* gaseous IrOCl4, name: tetrachlorooxoiridium: ωB97X-D3(BJ) lowest Hirshfeld spin population (N$_α$ − N$_β$) on one Cl atom -0.03, maximum Hirshfeld net spin (α − β) at any one chlorine centre 0.07
* gaseous Ge(iPr)Cl3⁻, doublet, anion of: trichloro(isopropyl)germane: ωB97X-D3(BJ) lowest Hirshfeld spin population (N$_α$ − N$_β$) on one Cl atom 0.07, maximum Hirshfeld net spin (α − β) at any one chlorine centre 0.19
* gaseous IrHCl3, name: trichlorohydridoiridium: ωB97X-D3(BJ) lowest Hirshfeld spin population (N$_α$ − N$_β$) on one Cl atom 0.12, maximum Hirshfeld net spin (α − β) at any one chlorine centre 0.14
* gaseous SnPhCl3⁻, doublet, anion of: trichloro(phenyl)tin: ωB97X-D3(BJ) lowest Hirshfeld spin population (N$_α$ − N$_β$) on one Cl atom 0.06, maximum Hirshfeld net spin (α − β) at any one chlorine centre 0.18
* gaseous MoMeCl4, name: tetrachloro(methyl)molybdenum: ωB97X-D3(BJ) lowest Hirshfeld spin population (N$_α$ − N$_β$) on one Cl atom -0.01, maximum Hirshfeld net spin (α − β) at any one chlorine centre 0.07
* gaseous CoOCl2⁺, quintet, rearranged, cation of: dichlorooxocobalt: ωB97X-D3(BJ) lowest Hirshfeld spin population (N$_α$ − N$_β$) on one Cl atom 0.02, maximum Hirshfeld net spin (α − β) at any one chlorine centre 0.04